Simulation summary

[r2SCAN] wurtzite aluminum nitride [P63mc], H interstitial neighboring Be substituting for Al (H_i–Be_Al), charge 0, atom: Be with 3 N at 1.72 Å and 3 Al at 2.59 Å, part of the defect: ground-state partial charge on beryllium from Bader analysis = 1.68 e
[r2SCAN] MoN [Pnma], Be migration by the vacancy mechanism, on Mo's site, paired with a vacancy of Mo, axes b < c < a (remark: a structure wasn't relaxed in its final electronic state): Bader charge on Be in the most stable configuration = 1.73 e, magnetic moment of Be in the lowest-energy state = 0 μB, relaxation volume Ω_rel of the lowest-energy state = -7.9 Å3, minimum Be-N distance in the ground state = 1.65 Å
[r2SCAN] tetragonal AlTiN2 [I41/amd], Be substituting for Ti (BeTi), alloy with ordered site occupancies: net Bader charge of beryllium = 1.75 e, μ(Be) = 0 μB, trace of the relaxation volume tensor = -3.5 Å3, nearest Be–N separation = 1.81 Å
[r2SCAN] hexagonal titanium silicocarbide (Ti3SiC2) [P63/mmc], Be diffusing interstitially: Bader charge on Be in the most stable configuration = 1.10 e, magnetic moment of Be in the lowest-energy state = 0 μB, relaxation volume Ω_rel of the lowest-energy state = 4.1 Å3, minimum Be-Si distance in the ground state = 2.12 Å, minimum Be-Ti distance in the ground state = 2.64 Å
[r2SCAN] TiC [Fm-3m], Be migration by the interstitial mechanism: QTAIM (Bader) net atomic charge of Be at the saddle point = 1.54 e, μ(Be) at the transition state = 0 μB, relaxation volume ΔV_rel at the transition state = 10.8 Å3, shortest Be-C interatomic distance at the saddle point = 1.59 Å, shortest Be-Ti interatomic distance at the saddle point = 1.96 Å
[r2SCAN] wurtzite gallium(III) nitride [P63mc], Ge substituting for Ga neighboring Be substituting for Ga (GeGa–BeGa), charge 0, atom: Be with 4 N at 1.79 to 1.93 Å, part of the defect: ground-state partial charge on beryllium from Bader analysis = 1.71 e
[r2SCAN] h-boron nitride, Be substituting for B neighboring a B-on-N antisite defect (BeB–BN), at the measured lattice, charge +3, atom: Be with 3 N at 1.73 to 1.78 Å and 1 B at 2.00 Å, part of the defect: ground-state partial charge on beryllium from Bader analysis = 1.68 e